Calculated properties

r2SCAN+rVV10 with HSE06 band edges predicts that tetragonal tin(IV) fluoride (001)/tetragonal yttrium phosphate (110) has a valence band step from YPO₄ to SnF₄ of -1.76 eV and a conduction band step from YPO₄ to SnF₄ of -4.09 eV.
r2SCAN+rVV10 with HSE06 band edges predicts that cubic sodium sulfide (110)/cubic gallium phosphide (110), fit 2 has a valence band step from GaP to Na₂S of -1.74 eV and a conduction band step from GaP to Na₂S of -0.364 eV.
r2SCAN+rVV10 with HSE06 band edges gives cubic strontium oxide (100)/monoclinic arsenic telluride (201) a valence band step from As₂Te₃ to SrO of -0.520 eV and a conduction band step from As₂Te₃ to SrO of 3.59 eV.
r2SCAN+rVV10 with HSE06 band edges predicts that P42/nmc HfO2(001) on Cmc21 SrBi2Ta2O9(100) has a valence band step from SrBi₂Ta₂O₉ to HfO₂ of -0.503 eV and a conduction band step from SrBi₂Ta₂O₉ to HfO₂ of 2.07 eV.
r2SCAN+rVV10 with HSE06 band edges predicts that cubic sodium fluoride (100)/hexagonal magnesium telluride (101̄0) has a valence band step from MgTe to NaF of -4.98 eV and a conduction band step from MgTe to NaF of 0.741 eV.
r2SCAN+rVV10 with HSE06 band edges gives cubic calcium selenide (100)/rhombohedral bismuth selenide (0001) a valence band step from Bi₂Se₃ to CaSe of 0.572 eV and a conduction band step from Bi₂Se₃ to CaSe of 3.20 eV.
r2SCAN+rVV10 with HSE06 band edges gives Fm-3m CsF(100) on Pm-3m Mg3NF3(100) a valence band step from Mg₃NF₃ to CsF of -3.09 eV and a conduction band step from Mg₃NF₃ to CsF of -1.23 eV.
r2SCAN+rVV10 with HSE06 band edges gives orthorhombic indium monosulfide (010)/orthorhombic strontium pyroniobate (010) a valence band step from Sr₂Nb₂O₇ to InS of 2.67 eV and a conduction band step from Sr₂Nb₂O₇ to InS of 0.507 eV.